HCl-modified hydroxylated α-quartz SiO2(0001), starting from 9.7 geminal silanols per nm² and adsorbing 1.4 HCl per nm² (surface unit cell of 1.44 nm²) was studied in r2SCAN+rVV10 (remark: from a provisional projection), where its mean ICOHP per H–Cl bond, added H with 1 Cl neighbours equals -7.38 eV and its mean H-Cl bond order (ICOBI) for added H bonded to 1 Cl equals 0.79.